First-principles data

With PET-OMat-S+D3(BJ) (machine-learned potential), we obtain for SnPt3S4Se4 (space group P-3m1) (remark: doubtful: it relaxed to a cell whose proportions differ from the given one's by over 8%) a C44 of 30.13 GPa and a VRH Poisson's ratio of 0.235.
With r²SCAN, we obtain for substitutional Cu on the Mg site (Cu_{Mg}) in Mg2LaZn3 (space group P6/mmm) (1 out of 12) a DOS near E_F (about ±0.4 eV) of 0.422 states/eV per atom.
With LDA, we obtain for FeCoRh2As4 (space group Cc) (remark: doubtful: it includes the strain energy of another functional's geometry) a mixing enthalpy with respect to Pmn21 CoRhAs2 and Pmn21 FeRhAs2 of -6.571 meV atom⁻¹.
Calculations on Hf3ZrPd4Ge4 (space group Cm) with PET-OMAD-S (machine-learned potential) yield a bulk modulus of 142 GPa.
Calculations on Pt2Se3Te (space group P2/m) with HSE yield a DOS near E_F (about ±0.4 eV) of 0.191 states/eV per atom.
Calculations on HgIn2PbCl4 (space group C2/m) with r²SCAN yield an atomic volume of 30 Å3/atom.
Calculations on neutral Al on the Mn site (Al_{Mn}) (next to 6 Mn) in Hf3Mn8Al (space group P3m1) (36-atom simulation cell, with respect to the elemental phases) with GGA-PBEsol yield a defect formation enthalpy ΔH_f of 0.1 eV.
Calculations on Ru3Co2Al5 (space group P2/m) with r²SCAN yield a DOS near E_F (about ±0.4 eV) of 0.616 states/eV per atom.